First-principles data

According to PET-OMat-S (machine-learned potential), Cd4SSe3 (R3m) has a lowest zone-center optical phonon frequency (negative if imaginary) of 28.29 cm⁻¹.
At the HSE06 hybrid DFT level, InAl3SbAs3 (P3m1) shows a lowest zone-center optical phonon frequency (negative if imaginary) of 41.25 cm⁻¹.
At the MACE-MPA-0+D3(BJ) (machine-learned potential) level, stannite-type ZnCu₂GeS₄ (+2.4% uniaxial strain along [001]) shows a lowest zone-center optical phonon frequency (negative if imaginary) of 74.36 cm⁻¹.
According to PET-MAD-S 1.6 (machine-learned potential), orthorhombic CsLi₂Cl₃ (Immm) has a lowest zone-center optical phonon frequency (negative if imaginary) of 64.93 cm⁻¹.
At the DFT (PBEsol) level, wurtzite InP (P6₃mc) (-0.8% biaxial strain in the (11-20) plane) shows a lowest zone-center optical phonon frequency (negative if imaginary) of 48.25 cm⁻¹.
According to EAM (force field), rhombohedral W₅Ta₂ (R3̄m) has a lowest zone-center optical phonon frequency (negative if imaginary) of 116.9 cm⁻¹.
According to PET-OMAD-S (machine-learned potential), tetragonal AgRh₂Y₃ (P4/mmm) (+0.75% biaxial strain in the (001) plane) has a lowest zone-center optical phonon frequency (negative if imaginary) of 57.66 cm⁻¹.
According to PET-OMAD-S (machine-learned potential), rhombohedral NiCoHfSi₃ (R3m) (+1% biaxial strain in the (0001) plane) has a lowest zone-center optical phonon frequency (negative if imaginary) of 104.1 cm⁻¹.